Calculated properties

[DFT-r2SCAN] (1 1 0) orthorhombic Ti2GeO6 surface (space group Pbcn, orthorhombic): ionization potential = 7.3 eV
[an optimally tuned hybrid (PBE-based)] monoclinic NaTlGa2Te3 (space group C2/m, monoclinic): tuned short-range exact-exchange mixing parameter = 30.5 %, spread of the Wannier function used for tuning = 5.08 Å²
[r²SCAN+rVV10] Li2Ir (space group P6/mmm): B0 = 91 GPa
[r²SCAN+rVV10] (1 1 0) monoclinic Cs2GeTe3 surface (space group C2/m, monoclinic): E_surf = 0.2 J m-2
[r²SCAN+rVV10] Au3NbTe3Se (space group R3m): formation energy per atom = -0.3 eV per atom
[strained cells' levels (r²SCAN, without spin-orbit coupling)] TlCu3S2 (space group C2/m): deformation potential E_def of the valence band = 1.0 eV
[DFT-r2SCAN] monoclinic Ca6Ti3Ta5N14 (space group P2/m, monoclinic): cell volume per atom = 12 A^3/atom
[DFT-HSE06] rhombohedral Sb4Se5S (space group R-3m, rhombohedral): theoretical smallest direct gap = 0.29 eV
[G₀W₀@r²SCAN] trigonal BiGe2O6 (space group P-31m, trigonal): Fermi-level band narrowing in r2SCAN-based single-shot GW = -11 %, G0W0 occupied bandwidth (r2SCAN starting point) = 11.46 eV, quasiparticle renormalization factor Z at EF from G₀W₀ on top of r²SCAN = 0.60
[DFT-r2SCAN] orthorhombic SrNi2Ge (space group Pmmn, orthorhombic): cell volume per atom = 19 A^3/atom
[HSEsol] tetragonal Zn5BeSe4Br4 (space group P-42m, tetragonal): total magnetic moment per atom = 0.0 μB per atom
[PBEsol, with the gap widened to HSE06's] rhombohedral TlYSe2 (space group R-3m, rhombohedral), carriers: electrons: electronic part of the relative permittivity after widening the bandgap to that of HSE06 = 7.5, static dielectric constant with the band gap corrected to the HSE06 value = 24.0
[DFT-r2SCAN] orthorhombic Hg2MnTe3 (space group Imm2, orthorhombic): maximum magnetic moment on an individual atom = 4.35 μ_B, μ0M = 0.00 T, energy of the lowest non-ferromagnetic order relative to the ferromagnetic state = -31 meV per magnetic atom
[MPB, on r²SCAN with the gap of HSE06] CdI2-type SiS2 (space group P-3m1, trigonal): minimum pitch between two waveguides at 1550 nm = 1432 nm
[r²SCAN+rVV10] orthorhombic PbPtSe3 (space group Pnma, orthorhombic): total magnetic moment per atom = 0.0 μB per atom
[r²SCAN+rVV10] rhombohedral Ag3Cd3Ga11Te20 (space group R3, rhombohedral): ρ = 5.87 g/cm^3, E_compound − E_competing phases = 40 meV atom⁻¹, energy of cohesion = 2.97 eV per atom